r2SCAN+rVV10 predicts that the ligand transfer F* + Al(CH3)3 → CH3* + AlF(CH3)2, which hands CH3 to a top Al atom (originally bonded to 2 O and 2 F) on (0001) surface of fluorinated α-Al₂O₃, 10.2 F atoms/nm² (in-plane supercell area: 1.37 nm2) (remark: the saddle may be that of another motion; the starting site has a lower form) has a Bader charge of the reacting F at the TS of -0.93 e and a Bader charge of the reacting C at the TS of -0.75 e.
LAK on r2SCAN geometries gives an In atom (with a share of the trapped electrons; neighbours O at 2.12, 2.14 and 2.30 Å; nearest metal Ga at 2.71 Å; 2.6 Å from the defect) at an O vacancy holding one H (charge -1; as H on metal; the missing O was bonded to 1 Ga and 2 Zn; nearest metals Zn at 2.0 Å, Zn at 2.0 Å, Ga at 2.1 Å, In at 2.6 Å and Ga at 3.3 Å) in amorphous In-Ga-Zn oxide (In:Ga:Zn = 5:1:3) (remark: such values missed their lab check, which had only other elements; a learned potential made the glass; metals trap two of the electrons, and in HSE06 such forms are almost never as stable as charge +1) a ¹¹⁵In quadrupolar coupling constant C_Q of 369 MHz and a ηQ of 0.82.
rev-vdW-DF2 predicts that Ta((CH3)3CN)(N(CH3)2)(NH2) adsorbed on N-terminated ε-TaN(10-11) has a nearest surface N distance from adsorbate Ta of 2.18 Å, a nearest-neighbour distance from adsorbate Ta to surface Ta of 2.80 Å, a nearest surface Ta distance from adsorbate N of 2.05 Å, a max. C-C bond length (adsorbate) of 1.54 Å, a largest Ta-N bond length inside the adsorbate of 2.19 Å and a largest C-N bond length inside the adsorbate of 1.49 Å.
DFT (r2SCAN) gives wurtzite ZnO with Mg on 16.7% of the cation sites ((0001) film at 0% biaxial strain, one quasi-random Zn40Mg8O48 cell, uniform polarization reversal through the layered hexagonal structure) (remark: not checked against measurements) an energy barrier to polarisation reversal, ΔEb of 225.6 meV per formula unit and a ΔE(reversed − initial), same dopant site occupancy of -0.1 meV per formula unit.
harmonic transition-state theory on RPBE//rev-vdW-DF2 gives the reaction Ir(acac)3* + H* → Ir(acac)2* + Hacac* on Si-terminated IrSi(011) (axes b < a < c) (Hacac: acetylacetone (enol), acac: acetylacetonate) (remark: only an estimate, as no saddle converged) a log10 of the forward rate constant in site⁻¹ s⁻¹ at 200 °C and unit coverages of -6.1, a log10 of the forward rate constant in site⁻¹ s⁻¹ at 300 °C and unit coverages of -2.6, a log10 of the forward rate constant in site⁻¹ s⁻¹ at 400 °C and unit coverages of -0.1 and a 300 °C reverse rate constant per site at unit coverages, log10(k/s⁻¹) of -24.2.
PBE0-D3(BJ) predicts that gaseous LaF has an E(triplet) − E(singlet) of 1.7 kJ mol⁻¹.
RPBE//rev-vdW-DF2 gives SiF adsorbed on Si-terminated tetragonal WSi2(112) (remark: the same calculation in rev-vdW-DF2 missed its lab check; the surface itself rearranges) a formation energy E_f with respect to gaseous HF, SiH₄ and H₂ of -0.86 eV.
r2SCAN + spin-orbit coupling predicts that Cu₅Ca (P6/mmm, #191) (remark: not checked against measurements) has a ballistic conductance per unit area across the (0001) plane of 0.924 ×10¹⁵ S/m², a ballistic conductance per unit area across the (10-10) plane of 0.640 ×10¹⁵ S/m², a ballistic conductance per unit area across the (11-20) plane of 0.660 ×10¹⁵ S/m², a ballistic conductance per unit area across the (10-11) plane of 0.866 ×10¹⁵ S/m² and a ⟨G/A⟩ in the ballistic limit, averaged over all plane normals of 0.773 ×10¹⁵ S/m².
DFT (r2SCAN) predicts that an O atom (bonded to 3 Ga and 1 Zn at 1.85 to 2.22 Å) in amorphous In-Ga-Zn oxide (In:Ga:Zn = 2:3:1) (defect-free, quenched sample 1) (remark: such values missed their lab check; a learned potential made the glass) has a C_Q (e²qQ/h) of ¹⁷O of 3.34 MHz and a ηQ of 0.72.
DFT (r2SCAN) gives O at an interstitial site in amorphous In-Zn oxide (In:Zn = 5:1 at. ratio) (at a site where it rests at charge 0 as a peroxide ion, with O bonded to Zn at 2.05 Å, In at 2.30 Å, In at 2.37 Å, and O bonded to In at 2.12 Å, In at 2.23 Å, In at 2.39 Å, Fermi level at the conduction band minimum, against ½O2) (remark: a learned potential made the glass; not checked against measurements, and a related check on crystals missed; one site in one model) an E_f (q = 0) of 1.00 eV.
LAK ΔSCF on r2SCAN geometries gives an O atom (neighbours Ga at 1.91 Å (which has 4 O), Ga at 1.92 Å (5 O), In at 2.18 Å (6 O); 3.41 Å from the defect) at an O vacancy (charge +2; the missing O was bonded to 4 In; nearest metals In at 2.0 Å, In at 2.2 Å, In at 2.5 Å, Ga at 3.2 Å and In at 3.5 Å) in amorphous oxide of In and Ga in the atomic ratio 1:2 (remark: not checked against measurements; a learned potential made the glass; includes a lasting rearrangement of the glass; without the cell's charged background, about 0.2 eV higher per unit of positive charge) an oxygen 1s core-level binding energy minus its mean value in the film without defects of 0.97 eV.
HSE06 ΔSCF on r2SCAN+rVV10 geometries predicts that a B atom (in BCl2; bonded to 2 Cl, and to C of the surface) of reacted BCl3 (split into CH3BCl2 (with CH3 from the slab, with no bond to the surface) and Cl (on Si)) on (101) face of alpha-cristobalite SiO₂ with 2.4 O-bound trimethylsilyl groups and 2.4 OH groups per square nanometre (adsorbate coverage of 0.61 per nm²) (remark: not checked against measurements; one of several forms of this termination; other products may be lower; less sure, as electrons probably drifted into a level that the hole pulls down) has a B 1s chemical shift referenced to the boron atom bonded to 3 Cl in the free BCl₃ molecule of -2.65 eV.
hybrid DFT (HSE06) predicts that the point defect Cr_{As} in arsenic(III) selenide (C2/m, #12) (at the 4i position with 6 Se nearest neighbours, average bond length 2.68 Å, with elemental reservoirs) (remark: a hybrid suits this metal reservoir poorly; not checked against measurements) has an energy of defect formation with the Fermi level at the gap centre of -2.27 eV, a most stable charge state with the Fermi level at midgap of 0.00 e and an E_f(q = 0, EF = E_VBM) of -2.27 eV.
DD-PBE0 on HSE06 geometries predicts that the point defect Ta_{Hf} in monoclinic hafnium dioxide (net charge -1, spin quantum number 1, approx. C1 local symmetry) has a total spin-up minus spin-down population of the Hf atoms of 0.20 electrons, a total spin-up minus spin-down population of the O atoms of 0.54 electrons and a total spin-up minus spin-down population of the Ta atoms of 1.26 electrons.
HSE06 on r2SCAN geometries gives an O atom (bonded to 1 In, 1 Ga and 2 Zn; 2.84 Å from the defect) at an O vacancy holding one H (charge -1; as H on metal; the missing O was bonded to 1 In, 1 Ga and 2 Zn; nearest metals Zn at 1.9 Å, Ga at 1.9 Å, In at 2.2 Å, Zn at 2.3 Å and Zn at 3.4 Å) in non-crystalline In–Ga–Zn oxide with [In]:[Ga]:[Zn] = 5:1:6 (remark: such values missed their lab check; a learned potential made the glass; it may ionize in a larger cell; metals trap two of the electrons, and in HSE06 such forms are almost never as stable as charge +1) a C_Q (e²qQ/h) of ¹⁷O of 4.45 MHz.
B3LYP-D4/C-PCM with 12 explicit outer waters gives [Cu(NO₂)(H₂O)₃] (solvent: water) (roughly tetrahedral, singlet, ligand bound by 1 N; ligand, in any protonation state: nitrite) a mean length of the bonds between Cu and ligand N of 1.941 Å, a mean copper–oxygen distance for inner-sphere water ligands of 2.228 Å, a number of solute–H···OH₂ hydrogen bonds to the outer waters of 5 and a number of HOH···solute hydrogen bonds from the outer waters of 5.
LAK with a full core hole on r2SCAN geometries predicts that an O atom (neighbours Zn at 1.89 Å (which has 3 O), Zn at 1.97 Å (4 O), Zn at 2.04 Å (4 O), Zn at 2.12 Å (4 O); 3.14 Å from the defect) at an O vacancy (charge +2; the missing O was bonded to 1 In and 3 Zn; nearest metals Zn at 2.2 Å, Zn at 2.6 Å, In at 2.7 Å, Zn at 2.7 Å and Zn at 3.3 Å) in amorphous In-Ga-Zn oxide (In:Ga:Zn = 3:1:1) (1 eV broadening, energy scale calibrated to ZnO's measured peak) (remark: not checked against measurements; a learned potential made the glass) has a maximum cross section σ_max of the sole O K-edge absorption peak of 1.21 Mb.
DFT (r2SCAN) gives an O atom (bonded to 2 Ga and 1 Zn; 3.89 Å from the defect) at interstitial H (charge -1; as a hydroxyl; nearest metals Zn at 2.3 Å, Zn at 2.6 Å, In at 2.9 Å, In at 3.0 Å and In at 3.3 Å) in amorphous InGaZnO4 of low density (5.24 g/cm³) (remark: such values missed their lab check; a learned potential made the glass; metals trap two of the electrons, and in HSE06 such forms are almost never as stable as charge +1) a C_Q (e²qQ/h) of ¹⁷O of 4.36 MHz and a ηQ of 0.45.
LAK on r2SCAN geometries gives a Zn atom (bonded to 5 O at 2.00 to 2.24 Å) in amorphous In-Ga-Zn oxide (In:Ga:Zn = 1:2:1) (defect-free, quenched sample 4) (remark: such values missed their lab check; a learned potential made the glass) a ⁶⁷Zn NQCC (C_Q) of 22.5 MHz.
transition-state theory with Eckart tunneling on r2SCAN-D4//ωB97X-D3(BJ) predicts that the gas-phase reaction Hf(N(CH3)2)3Cp + C6H5OH → Hf(OC6H5)(N(CH3)2)3 + CpH (second reactant: a molecular model of a phenolic hydroxyl; surface modeled: an oxidised carbon mask, or a resist) (remark: not checked against measurements) has a log10 rate constant (cm3 molecule-1 s-1, 100 °C, high-P limit) of -20.4, a log10 rate constant (cm3 molecule-1 s-1, 200 °C, high-P limit) of -19.6, a log10 rate constant (cm3 molecule-1 s-1, 300 °C, high-P limit) of -19.0 and a log10 rate constant (cm3 molecule-1 s-1, 400 °C, high-P limit) of -18.6.
transition-state theory on rev-vdW-DF2//r2SCAN+rVV10 gives the reaction HCOOH → O2CH* + H* (by O-H scission) on clean (110) facet of Mo (1.12 nm² supercell, gas pressure 10 Pa) (remark: this method missed its lab check on sticking probabilities; with estimated vibrations) a log10 of the site-normalised net rate (s⁻¹) at 150 °C, parallel reactions not considered of 4.6, a log10 of the site-normalised net rate (s⁻¹) at 250 °C, parallel reactions not considered of 4.5, a log10 of the site-normalised net rate (s⁻¹) at 350 °C, parallel reactions not considered of 4.5 and a log10 of the site-normalised net rate (s⁻¹) at 450 °C, parallel reactions not considered of 4.5.
ωB97M-V//ωB97X-D3(BJ) predicts that gas-phase decomposition of the MoO₂Cl(NH₂)⁻ anion to NH₂⁻ and neutral MoO₂Cl (remark: not checked against measurements; a structure keeps a stray imaginary mode) has a dissociation energy D_0 of 5.17 eV.
B2GP-PLYP-D3(BJ)//ωB97X-D3(BJ) gives the dissociation of PtCl₂ into PtCl and Cl in the gas phase (remark: not checked against measurements) a bond dissociation energy (BDE) at 0 K of 3.49 eV.
transition-state theory on rev-vdW-DF2//r2SCAN+rVV10 predicts that the reaction MoO2Cl2 → MoO2Cl* + Cl* at a full inhibitor layer of ethanol (bound by EtOH → C2H5O* + ½ H2; 5.7 per nm²), less one molecule per cell, on clean (0001) facet of Ru (1.57 nm² supercell, gas pressure 10 Pa) (remark: not checked against measurements; from a constrained structure, not a true saddle; the adsorbed precursor is ionized, so this holds only at about one per cell; the inhibitors move aside, over an unknown barrier; the top may be a constrained point on the way into the layer; with estimated vibrations) has a log10 of the surface reaction rate constant relative to the adsorbed state, k in s⁻¹, T = 400 °C of 9.0.